film of cubic SrTl(110) on cubic Cu3TaSe4(110) by r2SCAN+rVV10 → minimum distance across the interface d_min 2.63 angstrom, interfacial dipole shift -0.22 eV
P3m1 CuScS2(11-20) on P4/nmm LaCuOS(001) by r2SCAN+rVV10 with HSE06 band edges → barrier height for holes going from the film to the substrate -0.07 eV, barrier height for electrons going from the substrate to the film -1.08 eV
CoSn2/InAlAs2(001) Schottky junction by r2SCAN meta-GGA → γ_int 0.52 J m-2
Mo(110) on NbN(001) (rock salt structure) by r2SCAN+rVV10 → work of separation 3.30 J m-2, adhesion work (no more than twice the surface energy of the metal) 3.30 J m-2, angle of contact 91 degrees, interface distance d_int 2.07 angstrom
Pb(111) on Zr-terminated CaZrO3(010) (orthorhombic perovskite structure) by r2SCAN+rVV10 (remark: this method failed a lab check: a work of adhesion's change between two substrates) → work of separation 0.62 J m-2, adhesion work (no more than twice the surface energy of the metal) 0.62 J m-2, angle of contact 71 degrees
cubic CuI(100) with a cubic CdSe(100) overlayer, coincidence cell 2 by HSE06 hybrid DFT (remark: not checked against measurements) → barrier height for holes going from the film to the substrate -1.28 eV, barrier height for electrons going from the substrate to the film -2.44 eV
Mg(0001)/monolayer PtSe2 by r2SCAN+rVV10 (remark: the sheet didn't stay whole) → unrelaxed W_sep 1.376 J m-2, vertical distance between the monolayer and the surface 2.228 angstrom, WF of the contact 3.742 eV, vacuum level (VL) shift due to the added sheet 1.257 eV
P63/m Ca5P3O12F(10-11) on P4mm PbTiO3(100) by r2SCAN+rVV10 with HSE06 band edges → barrier height for holes going from the film to the substrate -1.36 eV, barrier height for electrons going from the substrate to the film 3.32 eV
B in place of Ge or Si at the interface of NiSi0.5Ge0.5(10-1) on Si0.5Ge0.5(111), 1.88×10¹⁴ per cm² by r2SCAN meta-GGA (remark: the Fermi level reaches a band edge; an idealized interface; this method failed its lab check) → n-type Schottky barrier height 0.66 eV, φ_B,p -0.06 eV
F-43m ZnSe(110) on P-4m2 AlInP2(112) [zincblende (110)], fit 2 by r2SCAN+rVV10 with dielectric-dependent hybrid r2SCAN band edges (remark: not checked against measurements) → barrier height for holes going from the film to the substrate -0.43 eV, barrier height for electrons going from the substrate to the film -0.06 eV
Amm2 BaTiO3(100) on P4/nmm LaCuOSe(102) by r2SCAN+rVV10 → work of separation 1.49 J m-2, minimum distance across the interface d_min 1.94 angstrom, interfacial dipole shift 0.57 eV
film of hexagonal NdGa2(10-12) on cubic SrSe(100) by r2SCAN+rVV10 (remark: this method failed a lab check: work of separation) → work of separation 0.98 J m-2